Calculated properties

ωB97M-V//ωB97X-D3(BJ) gives the gas-phase dissociation GaMeI2⁻ → GaI2 + CH3⁻ (remark: not checked against measurements) a dissociation energy at 0 K of 4.38 eV.

DFT-r2SCAN predicts that N on O's site next to a vacancy of O in monoclinic HfO2 in P21/c (in the lowest form on its migration path) (remark: a rival form or path lies close; not checked against measurements) has a relaxation volume (charge +1, Fermi level at the valence band top) of 0.8 Å³ and a relaxation volume (charge +1, Fermi level at the conduction band bottom) of 1.7 Å³.

transition-state theory on rev-vdW-DF2//r²SCAN+rVV10 gives the reaction C6H13S* + H2O → HexSH + OH* at a full inhibitor layer of hexanethiol (bound by HexSH → C6H13S* + ½ H2; 6.1 per nm²) on bare W(110) (1.48 nm² cell, gas at 10 Pa) (remark: r2SCAN+rVV10 missed its lab check on layers' densities and losses; the reference surface relaxed to a lower form; with estimated vibrations) a Arrhenius activation energy of desorption of the gaseous product (250 °C) of 1.54 eV and a log10 of the rate constant of desorption of the gaseous product in s⁻¹ (250 °C) of 5.8.

r²SCAN+rVV10 gives one S atom on free-standing graphene with a single C vacancy (remark: only between two bound sites, not for getting free) a zero-point correction to the barrier to pass through the sheet from where it lands of 0.00 eV.

r²SCAN+rVV10 predicts that P42/nmc-phase HfO₂ whose cation sites are 12.5% Al and whose O sites are 3.12% vacant, the vacancies compensating the dopant (clamped to the polar phase's (001) plane at +2% biaxial strain, in its own lowest orientation, one quasi-random Hf28Al4O62 cell) (remark: not checked against measurements; the tetragonal cell is distorted, and is tetragonal only on average) has a shortest edge of the pseudocubic cell of 4.962 Å, a middle edge of the pseudocubic cell of 5.073 Å and a longest edge of the pseudocubic cell of 5.353 Å.

ωB97X-D3(BJ) predicts that the gas-phase reaction Si(CH3)3(N(CH3)2) + C6H5OH → Si(CH3)3(OC6H5) + HN(CH3)2 (second reactant: a molecular model of a phenolic hydroxyl; surface modeled: an oxidised carbon mask, or a resist) has an activation entropy at 298 K and 1 bar (from separated reactants, singlet path) of -200.3 J/(mol K) and a zero-point contribution to the activation enthalpy (from separated reactants, singlet path) of 8.7 kJ/mol.

r²SCAN on HSE06 geometries predicts that substitutional Zr on the Si site neighboring a Si vacancy defect (Zr(Si)–Vac(Si)) in low quartz (O₂Si) (charge -1, spin 1/2, about C1 symmetry, nucleus: Si with 4 O at 1.61 to 1.62 Å, 4.15 Å from the atom with the most spin) has a net spin on the atom (in its Voronoi cell) of 0.000 electrons.

r²SCAN+rVV10 predicts that a surface Mo atom (bonded to O and 10 Mo, and to O of the adsorbate; 1.1 Å below the adsorbate-free surface's top heavy atom) beside intact adsorbed HCOOH on Mo(110), with half a layer of O in threefold hollows (2×1) (coverage 0.89 per nm²) (remark: at best metastable, as a reacted form is lower) has a bond length Mo-O of 2.12 Å, a shortest bond length Mo-Mo of 2.61 Å, a longest bond length Mo-Mo of 3.18 Å and a bond length Mo-O (to the adsorbate) of 2.20 Å.

r²SCAN with HSE06 band edges + a hydrogenic model with r²SCAN's band mass predicts that substitutional Ti on the In site (Ti(In)) in InN (with chemical potentials relative to the elements of -3.77 eV for Ti and 0 eV for In) (remark: an unsure finite-size correction; not checked against measurements) has a formation energy with Fermi level at valence band top (charge 0) of -0.50 eV.

RPBE gives grain boundary diffusion of C along the Σ7 (321)[1̄11] symmetric tilt boundary in fcc Rh (remark: the same calculation in r2SCAN missed its lab check) a segregation energy from its most stable site in bulk Rh (negative if bound) of -0.36 eV.

B2GP-PLYP-D3(BJ)//ωB97X-D3(BJ) gives the gas-phase dissociation ZnCl(OMe) → Zn(OMe) + Cl (remark: not checked against measurements) a bond dissociation energy at 0 K of 4.39 eV.

DFT-PBEsol predicts that Ti-site Al at the (011) twin boundary in the C54 phase of TiSi₂ (one solute atom per 1.13 nm², with a the shortest axis and c the longest) (remark: not checked against measurements; the fracture surfaces are metastable) has a Rice-Wang change in the work of separation per solute atom (negative if embrittling) (solute at its most stable site on either fracture surface) of -1.94 eV.

PBE0-D3(BJ)//ωB97X-D3(BJ) predicts that the gas-phase dissociative electron attachment e⁻ + SeF → Se⁻ + F (remark: not checked against measurements) has a thermochemical threshold energy at 0 K of 1.39 eV.

ωB97X-D3(BJ) predicts that gaseous SiMe3(OH)⁺ (doublet, cation of: hydroxytrimethylsilane) has a largest C-Si-O angle of 118 degrees.

harmonic transition-state theory on RPBE//rev-vdW-DF2 predicts that the decomposition of chemisorbed or physisorbed CH₃CH₂CH₃ to surface-bound CH₃CHCH₃ and H on Co/Si-terminated CoSi(100) has a log10 of the backward rate constant in s⁻¹ (300 °C, per site at unit coverages) of 9.8 and a log10 of the reaction probability per collision from the gas (300 °C) of -12.0.

LAK on r²SCAN geometries predicts that an O atom (bonded to 4 In; 3.79 Å from the defect) at an O vacancy holding one H (charge +1; as H on metal; the missing O was bonded to 3 In and 1 Ga; nearest metals In at 2.1 Å, In at 2.4 Å, In at 2.5 Å, Ga at 3.2 Å and Ga at 3.4 Å) in amorphous In-Ga oxide (In:Ga = 3:1) (remark: such values missed their lab check; a learned potential made the glass; includes a lasting rearrangement of the glass) has a quadrupole coupling C_Q of ¹⁷O of -2.61 MHz.

ωB97M-V//ωB97X-D3(BJ) predicts that dissociative electron attachment to gas-phase SbH₂Br yielding SbHBr⁻ + H (remark: not checked against measurements) has a thermochemical threshold energy at 0 K of 0.95 eV.

DFT-HSE06 gives substitutional Ta on the Hf site (Ta(Hf)) in ordered Hf₀.₅Zr₀.₅O₂ in Pc (an ordered alloy, in its lowest form at each charge) (remark: not checked against measurements) a transition level above valence band (+1/0) of 4.67 eV, a pressure coefficient of the transition level's height above the valence band (+1/0) of 11 meV/GPa and a pressure coefficient of the transition level's depth below the conduction band (+1/0) of 0 meV/GPa.

DD-r²SCAN predicts that B on a lattice site neighboring Mg on a lattice site (B(C)–Mg(C)) in cubic diamond (C) (in its lowest form at each charge) has a relaxation volume (charge +1, Fermi level at the valence band top) of 10.6 Å³, a relaxation volume (charge +1, Fermi level at the conduction band bottom) of 11.5 Å³, a slope of the formation energy with tensile biaxial strain in the (001) plane (charge +1, Fermi level at the valence band top) of -556 meV/% and a slope of the formation energy with tensile strain under uniaxial stress along [110] (charge +1, Fermi level at the valence band top) of -275 meV/%.

LAK on r²SCAN geometries predicts that an H atom (neighbours Zn at 1.71 Å (which has 4 O), In at 1.81 Å (4 O); nearest O at 2.57 and 2.68 Å) at interstitial H (charge -1; as H on metal; nearest metals Zn at 1.7 Å, In at 1.8 Å, Zn at 2.9 Å, In at 3.2 Å and Ga at 3.3 Å) in amorphous InGaZnO4 of low density (4.75 g/cm³) (remark: such values missed their lab check, which had only other elements; a learned potential made the glass; usually not the lowest form at this charge) has a quadrupole coupling C_Q of ²H of 0.063 MHz and a field-gradient asymmetry η of 0.35.

ωB97X-D3(BJ) predicts that the transition state of the gas-phase oxidative addition Ir(MeCp) + NH3 → IrH(MeCp)(NH2) (singlet path) has a N-H distance (breaking bond) of 1.30 Å, a N-H Mayer bond order (breaking bond) of 0.46, a Ir-N distance (forming bond) of 2.01 Å, a Ir-N Mayer bond order (forming bond) of 0.66, a Ir-H distance (forming bond) of 1.71 Å and a Ir-H Mayer bond order (forming bond) of 0.56.

PBE0-D3(BJ) predicts that the gas-phase reaction MoCl5 + HF → MoFCl4 + HCl (remark: not checked against measurements) has a reaction enthalpy at 298 K of -4.8 kJ/mol and a reaction entropy at 298 K and 1 bar of 10 J/(mol K).

transition-state theory with Eckart tunneling on ωB97M-V//ωB97X-D3(BJ) gives the gas-phase ligand exchange MoH2Cp2 + Al(C2H5)3 → MoH(C2H5)Cp2 + AlH(C2H5)2 (remark: not checked against measurements) a log10 of the rate constant in cm³ molecule⁻¹ s⁻¹ (100 °C, high-pressure limit) of -36.5, a log10 of the rate constant in cm³ molecule⁻¹ s⁻¹ (200 °C, high-pressure limit) of -32.2, a log10 of the rate constant in cm³ molecule⁻¹ s⁻¹ (300 °C, high-pressure limit) of -29.4 and a log10 of the rate constant in cm³ molecule⁻¹ s⁻¹ (400 °C, high-pressure limit) of -27.4.

ωB97M(2)//PBE0-D3(BJ) predicts that the gas-phase reaction SnMe3(vinyl) → SnHMe3 + C2H2 (remark: not checked against measurements) has an activation enthalpy at 298 K (one step) of 335.9 kJ/mol.

r²SCAN + a Boltzmann size-effect model predicts that Ga₃Ni₂ in P3̄m1 ((10-11) top surface, current in that plane and perpendicular to [-12-10], single crystal with fully diffuse surfaces) (remark: not checked against measurements; its bulk resistivity comes from a calculation that missed its lab check) has a square-wire resistivity at 295 K (5 nm wide) of 45.5 μΩ cm, a square-wire resistivity at 295 K (10 nm wide) of 26.7 μΩ cm and a square-wire resistivity at 295 K (20 nm wide) of 17.1 μΩ cm.

r²SCAN molecular dynamics gives the Si primary knock-on atom (PKA) in N₄Si₃ (β-Si3N4 structure, bonded to 4 N, 182-atom cell at 0 K, kicked about 3° off [-1010], 55° from pointing at a bonded neighbour, on a line that passes 0.9 Å from the N atom 3.2 Å ahead) (remark: not checked against measurements) an energy stored in the relaxed damage (after a recoil of 74 eV) of 16.95 eV.

DD-PBE0 gives interstitial F in amorphous In-Ga-Zn oxide (In:Ga:Zn = 1:1:2) (at a site where it rests at charge -1 as a fluoride ion, with F bonded to Zn at 1.98 Å, Zn at 2.04 Å, In at 2.46 Å, Fermi level at the conduction band minimum, against ½F2) (remark: a learned potential made the glass; not checked against measurements; one site in one model) a formation energy (charge -1) of -3.98 eV.

PBE0-D3(BJ)//ωB97X-D3(BJ) gives gaseous IrF3(NH2) (name: amidotrifluoroiridium) an electronic energy of the doublet relative to the quartet of 0.34 eV.

DFT-HSE06 predicts that an Al atom (bonded to 3 N at 1.92 to 1.93 Å; 0.0 Å from the defect's centre; 0.7 Å into the Al0.25Ga0.75N from the interface at the metal face (0001) of Al0.25Ga0.75N) at an Al dangling bond (backed by three N) (charge 0; spin moment 1 μB; 0.7 Å into the Al0.25Ga0.75N from the interface at the metal face (0001) of Al0.25Ga0.75N) in a stack of polar-oriented Al₀.₂₅Ga₀.₇₅N with Si₃N₄ overlayers (remark: one small model of the interface) has an intrinsic-atomic-orbital (IAO) charge of Al (ground state) of 0.74 e.

PBEsol + Boltzmann transport with a constant mean free path gives GeIrLu in Pnma (r2SCAN structure, axes b < a < c) (remark: the same calculation in r2SCAN missed its lab check; the mean Hall coefficient's sign depends on the scattering that is assumed) an ordinary weak-field Hall coefficient at 295 K (negative if electron-like) (field along a) of 6.23 ×10⁻¹⁰ m³/C, an ordinary weak-field Hall coefficient at 295 K (negative if electron-like) (field along b) of 2.82 ×10⁻¹⁰ m³/C, an ordinary weak-field Hall coefficient at 295 K (negative if electron-like) (field along c) of -10.9 ×10⁻¹⁰ m³/C and an ordinary weak-field Hall coefficient at 295 K (negative if electron-like) (averaged over directions) of -0.631 ×10⁻¹⁰ m³/C.

DFT-r2SCAN gives Cl substituting for Al at the coincidence interface of Al3Sc(111) with Si-terminated 3C-SiC(111) (most stable site, one solute atom per 1.16 nm², matched at 4:13 surface cells, rotated by 13.9°, SiC strained by 4.1% and 4.1%) (remark: an idealized interface, with no sites tried inside the SiC) a shortest Cl-Si distance from the solute of 2.20 Å, a shortest Cl-Al distance from the solute of 2.70 Å, a shortest Cl-Sc distance from the solute of 2.84 Å, a Bader charge of the Cl solute of -0.97 e, a Hirshfeld magnetic moment of the Cl solute of 0.00 μB and a Voronoi volume of the Cl solute of 19.7 Å³.

ωB97M-V/SMD//B3LYP-D4 with no outer waters gives aqueous [Cu(C2H2N3)2]⁻ (linear, singlet, ligand bound by 2 ring N; ligand, in any protonation state: 1,2,4-triazole) a HOMO energy of -8.853 eV, a LUMO energy (may be a diffuse state) of 1.083 eV, a continuum solvation energy of -218.6 kJ/mol and a dipole moment (about the center of mass) of 2.82 D.